First-principles data

formula, symmetry, case, theory, mean nearest-neighbor separation [angstrom], film thickness measured between the outermost atomic centers [angstrom], shortest nearest-neighbor distance [angstrom]
Nd2CN2O2, P-3m1, "(10-11) surface, 6.2 Å film", DFT (PBEsol), 1.773, 4.330, 1.207
FeCo4Pt5(110) surface, Pmmm, t_film = 4.3 Å, DFT (r2SCAN), 2.557, 2.292, 2.546